Computed values

* PdS8Ti4 (#166): r2SCAN ⟨ε2^inter⟩ (800–2500 nm) 14
* O2Sr (#71): r2SCAN (remark: elastically unstable) elastic constant C11 138 GPa, elastic constant C12 74.8 GPa, elastic constant C13 50.7 GPa, elastic constant C22 113 GPa, elastic constant C23 27.7 GPa, elastic constant C33 216 GPa
* Pd5Pt4Sc4 (#87): r2SCAN nearest-neighbour Sc–Pd distance 2.71 Å, nearest-neighbour Sc–Pt distance 2.74 Å
* Ag4SnBr6 (Cm): r2SCAN+rVV10 nearest-neighbour Sn–Br distance 2.79 Å, nearest-neighbour Ag–Br distance 2.81 Å
* NbVW6 (#65): r2SCAN lightness (L*) 79, a* 2, CIELAB yellow-blue coordinate b* 3, C* 3
* Hf5In (#189): r2SCAN elastic constant C11 193 GPa, elastic constant C12 64.0 GPa, elastic constant C13 71.2 GPa, elastic constant C33 201 GPa, elastic constant C44 62.5 GPa
* Co2S3Ta (#11): HSE06 computed band gap Eg 0.31 eV
* Br8Fe2Tl3 (#1): r2SCAN+U+rVV10 magnetic moment per atom 0.00 μB per atom
* Ac3Mg2O9V (#164): r2SCAN+SOC spin splitting of the valence band 0.00 meV, linear-in-k valence-band spin-splitting parameter 0.00 eV Å, conduction-band spin splitting Δc 0.00 meV, k-linear conduction-band spin-splitting coefficient 0.00 eV Å
* C14H20O6 (#2): r2SCAN+rVV10 C 2p orbital occupancy per atom 2.7, occupied C 2p band centre relative to the VBM -5.03 eV, H 1s orbital occupancy per atom 0.6, occupied H 1s band centre relative to the VBM -5.00 eV, O 2p orbital occupancy per atom 4.5, occupied O 2p band centre relative to the VBM -4.41 eV
* YScGa4 (Immm): r2SCAN Ga 4p orbital occupancy per atom 2.4, Ga 4p-band center vs. EF (occupied states) -3.04 eV
* InS6Sm3 (#58): r2SCAN nearest-neighbour In–S distance 2.46 Å, nearest-neighbour Sm–S distance 2.78 Å
* LaPt2GaAl (P4/nmm): r2SCAN intraband plasma frequency 4.06 eV, Fermi velocity vF (rms) 3.64 ×10⁵ m/s, ρ0λ product 12.3 ×10⁻¹⁶ Ω m², plasma frequency along the direction where it is lowest 2.49 eV, largest intraband plasma frequency 4.66 eV, resistivity scaling figure of merit ρλ for the best axis 9.60 ×10⁻¹⁶ Ω m²
* Li3Se6Tb2Y (#12): r2SCAN shifted to the HSE06 gap refractive index at 589 nm normal to the ab plane 2.54, refractive index at 589 nm for light polarized along b 2.68, refractive index along the a axis at 589 nm 2.68
* As2O7Sr2 (#12): r2SCAN nearest-neighbour As–O distance 1.67 Å, nearest-neighbour Sr–O distance 2.48 Å
* EuGeNaO4 (#62): r2SCAN Pugh's ductility index (B/G) 2.17, longitudinal acoustic velocity 5.26 km/s, transverse speed of sound 2.81 km/s, average elastic wave velocity vm 3.14 km/s, θ_Debye 385 K, minimal lattice thermal conductivity (k_min) 1.0 W m⁻¹ K⁻¹
* As2ClLa5O10 (#12): r2SCAN+SOC spin splitting of the valence band 0.00 meV, linear-in-k valence-band spin-splitting parameter 0.00 eV Å, conduction-band spin splitting Δc 0.00 meV, k-linear conduction-band spin-splitting coefficient 0.00 eV Å
* AuPd3Ti2 (#99): r2SCAN nearest-neighbour Ti–Pd distance 2.66 Å, closest Pd–Pd contact distance 2.71 Å, nearest-neighbour Pd–Au distance 2.75 Å
* Ag2In2MgPd2Zr (#115): r2SCAN average Bader volume of Mg 6.1 Å3, average Bader volume of Zr 14.2 Å3, average Bader volume of Pd 22.4 Å3, average Bader volume of Ag 21.0 Å3, average Bader volume of In 19.2 Å3
* Ga3MgSn (#59): r2SCAN worst-axis resistivity scaling figure of merit ρ0 × λ 11.9 ×10⁻¹⁶ Ω m²
* TaCo4Pd (F-43m): r2SCAN R at λ = 450 nm 57 %, R at λ = 550 nm 52 %, R at λ = 633 nm 60 %, R at λ = 650 nm 62 %
* Ag6AlMg8 (#148): r2SCAN average Bader volume of Mg 8.0 Å3, average Bader volume of Ag 37.6 Å3, average Bader volume of Al 14.8 Å3
* BaNaNbO6Ti (#216): r2SCAN mean net atomic charge of Na from Bader analysis 0.91 e, mean net atomic charge of Ba from Bader analysis 1.58 e, mean net atomic charge of Ti from Bader analysis 2.36 e, mean net atomic charge of Nb from Bader analysis 2.85 e, mean net atomic charge of O from Bader analysis -1.28 e
* Al4NdNi (#63): r2SCAN rigidity modulus 65.4 GPa, Young's modulus 159 GPa, ν 0.22, density 4.85 g/cc, bulk modulus under hydrostatic loading 93.9 GPa, Ranganathan–Ostoja-Starzewski anisotropy index 0.21